trifluoroacetylacetone (enol) adsorbed on bare monoclinic ZrO2(-111) (coverage 0.75 per nm², intact) was studied in rev-vdW-DF2//r2SCAN+rVV10 (remark: not checked against measurements; at best metastable, as a reacted form is lower in r2SCAN+rVV10), where its E_slab+ads − E_slab − E_ads,free equals -1.85 eV. Within rev-vdW-DF2//r2SCAN+rVV10, SiMe3(NMe2) adsorbed on AlN(0001), with OH on three in four of the top Al atoms and H2O on the rest (coverage 1.00 per nm², intact) (remark: not checked against measurements; the slab has an unscreened polarization field; the surface is metastable, as it has a lower form) is found to have an E_slab+ads − E_slab − E_ads,free of -0.61 eV. Within rev-vdW-DF2, Co(CH2CHCH2)(CO)3 adsorbed on Si-terminated CoSi2(111) precovered with 6.1 Co per nm² (1.49 nm² cell) (remark: this method missed its lab check on clean surfaces; a bond is so stretched that an adsorbate may be little more than its pieces) is found to have a chemisorption or physisorption energy (negative if bound) of -2.78 eV. EtSH adsorbed on bare GaSb(110) (coverage 0.63 per nm², intact) was studied in r2SCAN+rVV10 (remark: this method missed its lab check), where its E_slab+ads − E_slab − E_ads,free equals -0.98 eV. Within RPBE-D3//r2SCAN+rVV10, Zr(NEtMe)4 adsorbed on α-cristobalite SiO2(101) with 4.9 F per nm² (coverage 0.61 per nm², intact) (remark: not checked against measurements) is found to have an E_slab+ads − E_slab − E_ads,free of -0.68 eV. Within r2SCAN+rVV10, Ti(NMe2)4 adsorbed on bare Cu2O(111) (coverage 0.81 × 10¹⁴ cm⁻², molecular state) (remark: not checked against measurements; partly dissociated, with a bond stretched by over 18%) is found to have an E_slab+ads − E_slab − E_ads,free of -3.41 eV. HBr on the SrO-terminated, hydroxylated tetragonal SrTiO3(001) surface (3.3 nm⁻² OH bridging two Sr atoms, 3.3 nm⁻² lattice OH) (coverage 0.83 × 10¹⁴ cm⁻², molecular state) was studied in r2SCAN+rVV10 (remark: not checked against measurements; the real surface's reconstruction is left out; the surface is metastable, as it has a lower form; at best metastable, as a reacted form is lower in r2SCAN+rVV10), where its E_slab+ads − E_slab − E_ads,free equals -0.40 eV. SiH2I2 adsorbed on Ru/Si-terminated CsCl-type RuSi(110) precovered with 7.2 Cl per nm² (0.97 nm² cell) was studied in RPBE//rev-vdW-DF2 (remark: the same calculation in rev-vdW-DF2 missed its lab check on clean surfaces; the layer rearranges into a higher form than its reference, and a lower one may exist; an adsorbed state may be short-lived), where its chemisorption or physisorption energy (negative if bound) equals 0.66 eV. HCl on Ru(0001) with 9.8 preadsorbed O atoms per nm² (lateral cell area: 1.02 nm²) was studied in optB88-vdW//rev-vdW-DF2 (remark: the same calculation in rev-vdW-DF2 missed its lab check on clean surfaces), where its chemisorption or physisorption energy (negative if bound) equals -0.65 eV. Si2H6 adsorbed on Br-precovered (7.4 nm⁻²) Si-terminated Mo3Si(110) (lateral cell area: 1.35 nm²) was studied in optB88-vdW//rev-vdW-DF2 (remark: the same calculation in rev-vdW-DF2 missed its lab check on clean surfaces), where its chemisorption or physisorption energy (negative if bound) equals -0.41 eV. Within RPBE//rev-vdW-DF2, BH2I on Mo(111) (remark: the same calculation in rev-vdW-DF2 missed its lab check; some starts fell apart, so it may be short-lived) is found to have a chemisorption or physisorption energy (negative if bound) of -0.13 eV and a formation energy referenced to gas-phase BH3, HI and H2 of -0.80 eV. SiMe2Cl2 adsorbed on Si(111), with one H on each top Si atom (coverage 0.87 × 10¹⁴ cm⁻², molecular state) was studied in RPBE-D3//r2SCAN+rVV10 (remark: not checked against measurements), where its E_slab+ads − E_slab − E_ads,free equals -0.30 eV. Within optB88-vdW//rev-vdW-DF2, Al(CH2CHCH2)(CH3)2 adsorbed on the Al-terminated Ni2Al3(10-11) surface (remark: the same calculation in rev-vdW-DF2 missed its lab check) is found to have a chemisorption or physisorption energy (negative if bound) of -2.28 eV and a formation energy w.r.t. Al(s) + CH4(g) + H2(g) of 2.11 eV. Within RPBE-D3//r2SCAN+rVV10, MoCl5 adsorbate on monoclinic HfO2(001) bearing 7.6 bridging F per nm² from fluorination (coverage 0.95 × 10¹⁴ cm⁻², molecular state) (remark: not checked against measurements; one of several forms of this termination; the surface is metastable, as it has a lower form) is found to have an E_slab+ads − E_slab − E_ads,free of -0.92 eV. Within optB88-vdW//rev-vdW-DF2, SiH2Cl2 adsorbed on Si-terminated MnP-type RhSi(011) (axes b < a < c) precovered with 12.6 Si per nm² (1.58 nm² cell) (remark: the same calculation in rev-vdW-DF2 missed its lab check on clean surfaces; the search may have missed a lower arrangement of the layer) is found to have a chemisorption or physisorption energy (negative if bound) of -0.51 eV. Within vdW-DF2, Sn(NMe2)4 adsorbed on bare θ-TaN(0001), ending in Ta (coverage 1.12 × 10¹⁴ cm⁻², molecular state) (remark: the same calculation in r2SCAN+rVV10 missed its lab check; the surface is metastable, as it has a lower form; at best metastable, as a reacted form is lower in r2SCAN+rVV10) is found to have an E_slab+ads − E_slab − E_ads,free of -0.73 eV. Within ωB97M-V//r2SCAN+rVV10, SiMe3Cl adsorbed on fluorinated MgO(111), with 13.1 bridging F per nm² (coverage 1.09 × 10¹⁴ cm⁻², molecular state) (remark: not checked against measurements) is found to have an E_slab+ads − E_slab − E_ads,free of -0.33 eV. Within rev-vdW-DF2, TaF5 adsorbed on F-precovered (15.1 nm⁻²) Al-terminated Al3Ta(110) (lateral cell area: 1.4 nm²) (remark: this method missed its lab check on clean surfaces; the surface itself rearranges; the layer rearranges into a lower form than its reference; an adsorbed state may be short-lived; the layer has a lower arrangement that the search missed; the search may have missed a lower arrangement of the layer; may include a further rebuilding of the surface) is found to have a chemisorption or physisorption energy (negative if bound) of -0.27 eV. CO adsorbed on the clean InAs(110) surface (coverage 0.64 × 10¹⁴ cm⁻², molecular state) was studied in r2SCAN+rVV10 (remark: this method missed its lab check), where its E_slab+ads − E_slab − E_ads,free equals -0.37 eV. SiH3CH3(ads) on Si-terminated t-WSi2(112) with preadsorbed Si (14.5 nm⁻²) (lateral cell area: 1.24 nm²) was studied in optB88-vdW//rev-vdW-DF2 (remark: the same calculation in rev-vdW-DF2 missed its lab check on clean surfaces; the surface itself rearranges; the layer rearranges into a lower form than its reference; an adsorbed state may be short-lived; the search may have missed a lower arrangement of the layer), where its chemisorption or physisorption energy (negative if bound) equals -0.64 eV and its adsorption energy penalty vs. the clean surface (positive = weaker binding) equals -0.26 eV. Al(CH3CH(CH2)CH3)3 adsorbed on Al-terminated RuAl(100) precovered with 1.9 tmm per nm² (1.61 nm² cell, tmm: trimethylenemethane) was studied in optB88-vdW//rev-vdW-DF2 (remark: the same calculation in rev-vdW-DF2 missed its lab check on clean surfaces), where its chemisorption or physisorption energy (negative if bound) equals -1.21 eV. Within RPBE//rev-vdW-DF2, SiH4 adsorbed on the Rh(211) surface with 1.7 preadsorbed acetylacetonate ligands per nm² (1.78 nm² cell, acac: acetylacetonate) (remark: the same calculation in rev-vdW-DF2 missed its lab check on clean surfaces; an adsorbed state may be short-lived; only a state on top of the layer, and a chemisorbed one may have been missed; it may split as it lands) is found to have a chemisorption or physisorption energy (negative if bound) of 0.11 eV. Within RPBE-D3//r2SCAN+rVV10, CO adsorbed on InP(100)-(2×2), ending in P dimers with one H each (coverage 0.72 × 10¹⁴ cm⁻², molecular state) (remark: not checked against measurements; at best metastable, as a reacted form is lower in r2SCAN+rVV10; a bond of the surface opens) is found to have an E_slab+ads − E_slab − E_ads,free of -0.15 eV. SiHCl3 adsorbed on silicon-terminated ZrSi2(021) (lattice axes c < a < b) was studied in optB88-vdW//rev-vdW-DF2 (remark: the same calculation in rev-vdW-DF2 missed its lab check), where its chemisorption or physisorption energy (negative if bound) equals -0.47 eV and its formation energy referenced to gas-phase HCl, SiH4 and H2 equals -2.97 eV.